transition-state theory on optB88-vdW//r2SCAN+rVV10 run on bare W(110) slab, MoOF4 adsorbed on a full inhibitor layer of acetylacetone (enol) (bound by Hacac → C5H7O2* + ½ H2; 2.7 per nm²), less one molecule per cell,, 1.48 nm² slab cell, gas phase at 10 Pa (remark: not checked against measurements; its electronic state is in doubt; with estimated vibrations) finished: log10 of the equilibrium site occupancy (fraction of sites) by the intact molecule at 400 °C, neglecting reactions = 0.0
transition-state theory on ωB97M-V//r2SCAN+rVV10 run on amorphous SiO2 with 4.1 OH per nm², SiHCl3 adsorbed, 1.45 nm² cell, gas at 10 Pa (remark: not checked against measurements; one patch of a glass that a learned potential made; the slab has a lower form) finished: log10 of the equilibrium site occupancy (fraction of sites) by the intact molecule at 250 °C, neglecting reactions = -6.3
transition-state theory on r2SCAN+rVV10 run on bare Ru(0001) slab, bis(ethylcyclopentadienyl)ruthenium adsorbed on a full inhibitor layer of butanal (bound by butanal → C4H7O* + ½ H2; 3.8 per nm²), less one molecule per cell,, 1.57 nm² slab cell, gas phase at 10 Pa (remark: not checked against measurements; the inhibitors move aside, over an unknown barrier; with estimated vibrations) finished: log10 of the equilibrium site occupancy (fraction of sites) by the intact molecule at 250 °C, neglecting reactions = -6.0
transition-state theory on HSE06-D3(BJ)//r2SCAN+rVV10 run on amorphous HfO2 with 6.7 OH per nm², tricarbonyl(trimethylenemethane)ruthenium adsorbed on a full inhibitor layer of (dimethylamino)trimethylsilane (bound by SiMe3(NMe2) + H* → SiC3H9* + C2H7N; 2.5 per nm²), less one molecule per cell,, 1.19 nm² cell, gas at 10 Pa (remark: not checked against measurements; one patch of a glass that a learned potential made; with estimated vibrations) finished: log10 of the equilibrium site occupancy (fraction of sites) by the intact molecule at 250 °C, neglecting reactions = -5.7
transition-state theory on HSE06-D3(BJ)//r2SCAN+rVV10 run on non-crystalline Si3N4 with 4.3 surface NH2 and 4.3 surface NH per square nanometer, tetrakis(dimethylamido)hafnium adsorbed on a full inhibitor layer of pivalic acid (bound by tBuCOOH + NH2* → C5H9O2* + NH3; 3.4 per nm²), less one molecule per cell,, 1.16 nm² slab cell, gas phase at 10 Pa (remark: not checked against measurements; one patch of a glass that a learned potential made; the slab has a lower form; with estimated vibrations) finished: log10 of the equilibrium site occupancy (fraction of sites) by the intact molecule at 250 °C, neglecting reactions = -8.1
transition-state theory on optB88-vdW//r2SCAN+rVV10 run on bare Cu(111) slab, trimethylaluminium adsorbed on a full inhibitor layer of acetic acid (bound by AcOH → C2H3O2* + ½ H2; 6.7 per nm²), 1.48 nm² slab cell, gas phase at 10 Pa (remark: not checked against measurements; with estimated vibrations) finished: log10 of the equilibrium site occupancy (fraction of sites) by the intact molecule at 250 °C, neglecting reactions = -7.9
transition-state theory on HSE06-D3(BJ)//r2SCAN+rVV10 run on hydroxylated m-ZrO2(-111) surface (4.5 bridging OH/nm²), tetrakis(dimethylamido)zirconium adsorbed on a full inhibitor layer of (dimethylamino)trimethylsilane (bound by SiMe3(NMe2) + H* → SiC3H9* + C2H7N; 3.0 per nm²), less one molecule per cell,, 1.33 nm² slab cell, gas phase at 10 Pa (remark: not checked against measurements; with estimated vibrations) finished: log10 of the equilibrium site occupancy (fraction of sites) by the intact molecule at 250 °C, neglecting reactions = -7.0
transition-state theory on optB88-vdW//r2SCAN+rVV10 run on a-Al2O3 with an OH site density of 7.2 sites/nm², butylamine adsorbed, 1.11 nm² slab cell, gas phase at 10 Pa (remark: not checked against measurements; one patch of a glass that a learned potential made; the slab has a lower form) finished: log10 of the equilibrium site occupancy (fraction of sites) by the intact molecule at 250 °C, neglecting reactions = 0.0